Simulation summary

[r2SCAN+rVV10] Pd5AgP in P4/mmm: volume = 15.1 Å³/atom